Simulation summary

Crystal & System & Theory & Remark & Result \\
\hline
amorphous InGaZnO4 of low density (5.24 g/cm³) & In atom (with a share of the trapped electrons; neighbours O at 2.09, 2.14 and 2.18 Å; nearest metal In at 2.90 Å; 3.9 Å from the defect) at an O vacancy holding one H (charge -1; as H on metal; the missing O was bonded to 2 Ga and 1 Zn; nearest metals Ga at 1.8 Å, Ga at 1.9 Å, Zn at 2.4 Å, Zn at 3.1 Å and Zn at 3.3 Å) & HSE06 on r2SCAN geometries & such values missed their lab check, which had only other elements; a learned potential made the glass; metals trap two of the electrons, and in HSE06 such forms are almost never as stable as charge +1; the sign means little, as η is near 1 & ¹¹⁵In quadrupolar coupling constant C_Q 464 MHz; η (EFG) 0.91 \\
amorphous phase of In-Ga-Zn-O with 10:1:1 cation stoichiometry & In atom (bonded to 6 O; 3.98 Å from the defect) at interstitial H (charge -1; as H on metal; nearest metals Zn at 1.8 Å, In at 2.0 Å, In at 2.1 Å, Zn at 3.2 Å and In at 3.3 Å) & HSE06 on r2SCAN geometries & such values missed their lab check, which had only other elements; a learned potential made the glass; usually not the lowest form at this charge & ¹¹⁵In quadrupolar coupling constant C_Q 152 MHz \\